First-principles data

the second intermediate in the aqueous cleavage of the Si-N bond of SiF3-NHSiH3 (a cluster model of silicon nitride) by H2F3⁻, 3 further explicit waters, etchant at 1 mol/L, associative path; at this point: adduct by ωB97M-V/SMD//B3LYP-D4 -> Si-N Wiberg bond order (bond to the leaving group) 0.49, intrinsic atomic orbital charge on the central Si 2.06 e, intrinsic atomic orbital charge on the leaving N -0.97 e
H-covered 4H-SiC(000-1) with bilayer steps, reaction H* + H* → H2(g) (recombinative desorption) at an atom of a step's edge and a top atom bonded to it (Si-H and C-H), 2.62 nm² cell by ωB97M-V//r2SCAN+rVV10 (remark: r2SCAN+rVV10 missed its lab check on barriers) -> activation barrier 3.64 eV, reverse barrier (from the adsorbed products) 0.70 eV
clean Si(001)-2×1 (4-dimer supercell), reaction Ge2H6(g) → GeH3* + GeH3* (dissociative adsorption; the two halves go to facing atoms of two dimer rows) at whichever two nearby dimer atoms give the lowest path (bare Si and bare Si), 1.18 nm² surface cell by r2SCAN+rVV10 -> Ge-Si distance at the transition state (a bond that the reaction forms, shorter of two) 2.81 Å, Ge-Si distance at the transition state (a bond that the reaction forms, longer of two) 3.09 Å, Ge-Ge distance at the transition state (a bond that the reaction breaks) 2.58 Å, lower bound on the transition state's imaginary frequency 114 cm-1
charge-compensated Er-doped tetragonal HfO2 (P42/nmc) with Er on 6.25% of cation sites and vacancies on 1.56% of O sites, lattice-matched to the polar phase's (111) plane under 0% biaxial strain, own minimum-energy orientation, cation disorder from a single Hf30Er2O63 SQS by DFT-LDA (remark: not checked against measurements; the tetragonal cell is distorted, and is tetragonal only on average) -> shortest edge of the pseudocubic cell 5.034 Å, middle edge of the pseudocubic cell 5.043 Å, longest edge of the pseudocubic cell 5.098 Å
gas-phase dissociative ionization e⁻ + SiBr(NMe2) → SiBr⁺ + NMe2 + 2 e⁻ by B2GP-PLYP-D3(BJ)//ωB97X-D3(BJ) (remark: not checked against measurements) -> thermochemical threshold energy at 0 K 11.23 eV
breakdown of O2 already adsorbed on mixed aluminum/rhodium-terminated RhAl(110) into 2 adsorbed oxygen atoms by rev-vdW-DF2 (remark: this method missed its lab check; it probably has a faster way to split) -> activation barrier from the adsorbed reactant 0.01 eV, energy of the transition state relative to the gas-phase reactant -1.51 eV
orthorhombic titanium disilicide [Cmcm], interstitial fluorine (F_i) diffusion, fastest direction: [001], at 1 bar HF and 1 bar H2, dilute limit, compound formation neglected by r2SCAN + harmonic transition-state theory (remark: not checked against measurements) -> log10 of the permeability in atoms/(m s) (100 °C) -30.4, log10 of the permeability in atoms/(m s) (400 °C) -9.0, log10 of the permeability in atoms/(m s) (800 °C) 0.9
a-Al2O3 functionalized with OH at 7.2 groups/nm², C atom (bonded to O and Co; one of 2 alike) of intact adsorbed CoCp(CO)2, adsorbate coverage of 0.90 per nm² by HSE06 ΔSCF on r2SCAN+rVV10 geometries (remark: its lab check passed, but had no case like this; one small patch, and a learned potential made the glass; the surface is metastable, as it has a lower form) -> core-level C 1s binding energy (from the vacuum level of the adsorbate-free surface, calibrated to one measured line) 293.35 eV
the reaction NbF5(g) + 13/2 SiH3Cl(g) → NbSi2(s) + 5/4 SiF4(g) + 13/4 SiH2Cl2(g) + 13/2 H2(g) by r2SCAN+rVV10//rev-vdW-DF2 (remark: this method missed its lab check, putting depositions too far uphill) -> electronic reaction energy -4.24 eV, reaction free energy with each gas at 1 bar (200 °C) -5.76 eV, reaction free energy with each gas at 1 bar (300 °C) -6.05 eV, reaction free energy with each gas at 1 bar (400 °C) -6.34 eV
gas-phase electron-impact dissociative ionization CoS + e⁻ → Co⁺ + S + 2e⁻ by CCSD(T)//ωB97X-D3(BJ) (remark: not checked against measurements; a large triples correction) -> thermochemical threshold energy at 0 K 11.22 eV
tetragonal (P4mm) BaTiO3(001) sandwiched between SrO-terminated SrIrO3(001) electrodes under short-circuit conditions, 17 cation planes thick, ending in TiO2, cubic perovskite SrIrO3 strained to fit the film, abrupt single-domain model, planes counted from the interface that the polarization points away from by r2SCAN+rVV10 (remark: not checked against measurements) -> out-of-plane polar cation-anion offset in cation plane 7 0.10 Å, out-of-plane polar cation-anion offset in cation plane 8 0.08 Å, out-of-plane polar cation-anion offset in cation plane 9 0.10 Å, out-of-plane polar cation-anion offset in cation plane 10 0.08 Å, out-of-plane polar cation-anion offset in cation plane 11 0.10 Å, out-of-plane polar cation-anion offset in cation plane 12 0.08 Å
the reaction Rh(acac)(CO)2* + O* → Rh(CO)2* + CH3C(O)2CHC(CH3)O* on Rh(211), acac: acetylacetonate by rev-vdW-DF2 -> Rh-O distance in the transition state (breaking bond) 2.76 Å, C-O distance in the transition state (forming bond) 1.54 Å, magnitude of the transition state's imaginary frequency (rigid slab) 48 cm-1, net Bader charge on the adsorbate in the transition state -1.35 e, zero-point correction to the forward barrier 0.02 eV